{"formula": "HfNbNi2", "sg": "P4/mmm", "xc": "r2SCAN", "net moment [μB per atom]": 0.00}
{"formula": "Ni2CrOsO6", "sg": "R-3", "xc": "r2SCAN+U", "net moment [μB per atom]": 0.40}
{"formula": "Ni₃Ga₂Sb₄", "sg": "No. 12", "xc": "r2SCAN+rVV10", "net moment [μB per atom]": 0.00}
{"formula": "FeZrO₄", "sg": "No. 15", "xc": "r2SCAN+U", "net moment [μB per atom]": 0.00}
{"formula": "MnBe₃", "sg": "No. 123", "xc": "r2SCAN", "net moment [μB per atom]": 0.00}
{"formula": "Sr₄ZnO₅", "sg": "No. 31", "xc": "r2SCAN", "net moment [μB per atom]": 0.00}
{"formula": "Co₂GaTaS₆", "sg": "No. 166", "xc": "r2SCAN+rVV10", "remark": "the magnetic order is undecided", "net moment [μB per atom]": 0.07}
{"formula": "Ba₃Sn₄Ge₂", "sg": "No. 12", "xc": "r2SCAN", "net moment [μB per atom]": 0.00}
{"formula": "BaCo₂SnN₂", "sg": "No. 1", "xc": "r2SCAN", "remark": "the magnetic order is undecided", "net moment [μB per atom]": 0.00}
{"formula": "CaSi₂Sb", "sg": "No. 4", "xc": "r2SCAN", "net moment [μB per atom]": 0.00}
{"formula": "Sr₂La₂Mn₃AlSi₄B₁₂", "sg": "No. 5", "xc": "r2SCAN", "net moment [μB per atom]": 0.00}
{"formula": "Sr₂YMnO₅", "sg": "No. 51", "xc": "r2SCAN+U", "net moment [μB per atom]": 0.00}
{"formula": "YTa₃V₂Fe₁₂", "sg": "No. 119", "xc": "r2SCAN", "net moment [μB per atom]": 1.15}
{"formula": "Cr₂Cu₅Ga₃", "sg": "No. 12", "xc": "r2SCAN", "net moment [μB per atom]": 0.02}
{"formula": "Pt₃Ga₅", "sg": "No. 194", "xc": "r2SCAN", "net moment [μB per atom]": 0.00}
{"formula": "MgNiAl₅", "sg": "No. 51", "xc": "r2SCAN", "net moment [μB per atom]": 0.00}
{"formula": "NiCrO₃", "sg": "No. 148", "xc": "r2SCAN", "remark": "the magnetic order is undecided", "net moment [μB per atom]": 0.00}
{"formula": "Al₇C", "sg": "No. 150", "xc": "r2SCAN", "net moment [μB per atom]": 0.00}
{"formula": "PdF₄", "sg": "No. 5", "xc": "r2SCAN+rVV10", "net moment [μB per atom]": 0.00}
{"formula": "RhNbF8", "sg": "P21/c", "xc": "r2SCAN+rVV10", "net moment [μB per atom]": 0.00}
{"formula": "La₂NbAg", "sg": "No. 225", "xc": "r2SCAN", "net moment [μB per atom]": 0.00}
{"formula": "TiSbCO₅", "sg": "No. 64", "xc": "r2SCAN+U+rVV10", "net moment [μB per atom]": 0.00}
{"formula": "MgAl₂Se₄", "sg": "No. 82", "xc": "r2SCAN", "net moment [μB per atom]": 0.00}
{"formula": "CaLa₃Mn₂TiNbO₁₂", "sg": "No. 4", "xc": "r2SCAN+U", "net moment [μB per atom]": 0.00}